DFT results

the Σ3 (111)[1-10] symmetric tilt grain boundary in bcc W, pulled along its normal at 0 K with the lateral lattice held, 30-site bicrystal 4.5 Å across at its narrowest with boundaries 14 Å apart, 450 eV cutoff, strain counted from the clean bicrystal's length, tension positive by r2SCAN meta-GGA (remark: not fully relaxed) → normal component of stress at 24% extension 29.9 GPa
perfect crystal of fcc Cu, (310) planes pulled apart along their normal at 0 K, in-plane lattice constrained, no shear, smallest repeat cell with slip ruled out, positive for tension by RPBE → normal component of stress at 33.75% extension 18.2 GPa, normal component of stress at 34.5% extension 18.2 GPa, normal component of stress at 36% extension 18.1 GPa, normal component of stress at 39% extension 18.0 GPa, normal component of stress at 42% extension 17.7 GPa
Si substituting for Mo at the Σ3 (111)[1-10] symmetric tilt grain boundary in bcc Mo, one Si atom per 0.17 nm² of boundary, pulled along its normal at 0 K with the lateral lattice held, 30-site bicrystal 4.5 Å across at its narrowest with boundaries 14 Å apart, strain counted from the clean bicrystal's length, tension positive by r2SCAN meta-GGA → normal component of stress at 0% extension 4.8 GPa, normal component of stress at 3% extension 12.9 GPa, normal component of stress at 6% extension 19.8 GPa, normal component of stress at 9% extension 25.2 GPa, normal component of stress at 12% extension 28.7 GPa
perfect crystal of C11b WSi2, (101) planes pulled apart along their normal at 0 K, in-plane lattice constrained, no shear, smallest repeat cell with slip ruled out, positive for tension by RPBE → normal component of stress at 30% extension 30.6 GPa
Σ5 (210)[001] symmetric tilt grain boundary in fcc Al, elongated normal to the grain boundary at 0 K with transverse dimensions constrained, 32-site bicrystal of least width 4.0 Å, boundaries separated by 15 Å, 450 eV plane-wave cutoff, strain based on the clean bicrystal's length, positive values tensile by DFT (PBEsol) → normal component of stress at 0% extension 0.1 GPa, normal component of stress at 3% extension 3.0 GPa, normal component of stress at 6% extension 5.5 GPa, normal component of stress at 9% extension 7.4 GPa, normal component of stress at 12% extension 8.3 GPa, normal component of stress at 15% extension 9.1 GPa